Calculated properties

r2SCAN-D4/SMD//B3LYP-D4 predicts that Si–N bond cleavage by aqueous HF2⁻ in the silicon nitride cluster model Si(NH2)2(OH)-NHSiH3 (associative attack at 1 molar etchant, with 6 more water molecules included explicitly) (remark: this method missed its lab check) has a ΔGPC relative to isolated reactants (T = 25 °C) of -65.1 kJ mol⁻¹.

r2SCAN-D4/SMD//B3LYP-D4 predicts that the aqueous cleavage of the Si-N bond of Si(NH2)2(OH)-NHSiH3 (a cluster model of silicon nitride) by water (1 further explicit water, in pure water, associative path) (remark: this method missed its lab check) has a ΔGPC relative to isolated reactants (T = 25 °C) of -40.6 kJ mol⁻¹.

ωB97M-V/C-PCM//B3LYP-D4 gives the aqueous oxidation of the Si-P bond of Si(OH)3-PH2 (a cluster model of phosphorus-doped silicon) by HO2⁻ (3 additional explicit water molecules, 1 M etchant, stepwise oxidation) (remark: this method missed its lab check) a ΔGPC relative to isolated reactants (T = 25 °C) of -435.2 kJ mol⁻¹.

PBE0-D3(BJ)/SMD//B3LYP-D4 gives the aqueous reaction Si(NH2)2NH(SiH2NH)3 (ring cluster model of silicon nitride) + HF2⁻ with Si–N cleavage at Si(NH2)2-NH (associative attack at 1 molar etchant, with 3 more water molecules included explicitly) (remark: this method missed its lab check) a ΔGPC relative to isolated reactants (T = 25 °C) of -43.9 kJ mol⁻¹.

ωB97M-V/SMD//B3LYP-D4 gives the splitting of the Si–Si bond of the Si model cluster Si(OH)3-Si(OH)3 on reaction with the OH⁻ anion under aqueous conditions (associative attack at 1 molar etchant, with 3 more water molecules included explicitly) (remark: this method missed its lab check) a ΔGPC relative to isolated reactants (T = 25 °C) of -161.2 kJ mol⁻¹.

ωB97M-V/SMD//B3LYP-D4 predicts that the aqueous reaction of water with the SiGe model cluster Si(GeH3)(OH)2-GeH3 that breaks the Si–Ge bond (2 additional explicit water molecules, pure water, associative mechanism) (remark: this method missed its lab check) has a ΔGPC relative to isolated reactants (T = 25 °C) of -80.9 kJ mol⁻¹.

PBE0-D3(BJ)/SMD//B3LYP-D4 gives Ge–Si bond cleavage in Ge(SiH3)(OH)2-SiH3 (a cluster model of SiGe) by OH⁻ in aqueous solution (1 further explicit water, etchant at 1 mol/L, associative path) (remark: this method missed its lab check; with so few waters the separated reactants lie too high, so the etchant seems too reactive) a ΔGPC relative to isolated reactants (T = 25 °C) of -21.5 kJ mol⁻¹.

LC-ωPBE-D3(BJ)/SMD//B3LYP-D4 gives the aqueous cleavage of the Si-Si bond of SiF-Si across the dimer of a nine-atom cage cut from Si(100) and capped with H (a cluster model of silicon) by water (3 additional explicit water molecules, pure water, associative mechanism) (remark: this method missed its lab check) a ΔGPC relative to isolated reactants (T = 25 °C) of -70.5 kJ mol⁻¹.

r2SCAN-D4/SMD//B3LYP-D4 gives Al–O bond cleavage in Al(OH)F(H2O)-OAl(OH)2(H2O) (a cluster model of Al2O3) by HF2⁻ in aqueous solution (1 M etchant, 3 more waters treated explicitly, bond from the metal to the incoming group forms first) (remark: this method missed its lab check; includes the metal's uptake of water; the metal may hold too few waters; forms with a further bridge, which can be much lower, were left out) a ΔGPC relative to isolated reactants (T = 25 °C) of -85.7 kJ mol⁻¹.

r2SCAN-D4/SMD//B3LYP-D4 gives Ga–N bond cleavage in GaCl2(H2O)-NHGa(OH)2(H2O) (a cluster model of GaN) by HF2⁻ in aqueous solution (1 M etchant, 3 more waters treated explicitly, bond from the metal to the incoming group forms first) (remark: this method missed its lab check; includes the metal's uptake of water; the metal may hold too few waters; forms with a further bridge, which can be much lower, were left out) a ΔGPC relative to isolated reactants (T = 25 °C) of -48.6 kJ mol⁻¹.

ωB97M-V/C-PCM//B3LYP-D4 predicts that Si–Ge bond cleavage in Si(GeH3)(OH)2-GeH3 (a cluster model of SiGe) by HF2⁻ in aqueous solution (associative attack at 1 molar etchant, with 6 more water molecules included explicitly) (remark: this method missed its lab check) has a ΔGPC relative to isolated reactants (T = 25 °C) of -84.1 kJ mol⁻¹.

ωB97M-V/C-PCM//B3LYP-D4 gives Si–Ge bond cleavage in SiF3-Ge(SiH3)3 (a cluster model of SiGe) by OH⁻ in aqueous solution (associative attack at 1 molar etchant, with 3 more water molecules included explicitly) (remark: this method missed its lab check) a ΔGPC relative to isolated reactants (T = 25 °C) of -157.0 kJ mol⁻¹.

ωB97M-V/SMD//B3LYP-D4 predicts that the aqueous cleavage of the Zr-N bond of Zr(OH)3-NHZr(OH)3 (a cluster model of the oxidised surface of a nitride of Zr) by HF2⁻ (3 further explicit waters, etchant at 1 mol/L, a path on which the metal first binds the new group) (remark: this method missed its lab check; includes the metal's uptake of water; the metal may hold too few waters; forms with a further bridge, which can be much lower, were left out) has a ΔGPC relative to isolated reactants (T = 25 °C) of -281.4 kJ mol⁻¹.

LC-ωPBE-D3(BJ)/SMD//B3LYP-D4 gives the aqueous cleavage of the Si-Si bond of SiF2-Si on an edge of a ten-atom cage cut from silicon and capped with H, as on a (100) face (a cluster model of silicon) by F⁻ with NH4⁺ (3 further explicit waters, etchant at 1 mol/L, its parts already together, associative path) (remark: this method missed its lab check) a ΔGPC relative to isolated reactants (T = 25 °C) of -91.8 kJ mol⁻¹.

ωB97M-V/SMD//B3LYP-D4 gives the cleavage of the Si–Si bond in the Si cluster model Si(SiH3)(OH)2-SiH3 by aqueous OH⁻ (1 further explicit water, etchant at 1 mol/L, associative path) (remark: this method missed its lab check; with so few waters the separated reactants lie too high, so the etchant seems too reactive) a ΔGPC relative to isolated reactants (T = 25 °C) of -142.5 kJ mol⁻¹.

LC-ωPBE-D3(BJ)/SMD//B3LYP-D4 predicts that the aqueous cleavage of the Si-O bond of Si(OH)2F-OSiH3 (a cluster model of SiO2) by water (2 further explicit waters, in pure water, associative path) (remark: this method missed its lab check) has a ΔGPC relative to isolated reactants (T = 25 °C) of 27.8 kJ mol⁻¹.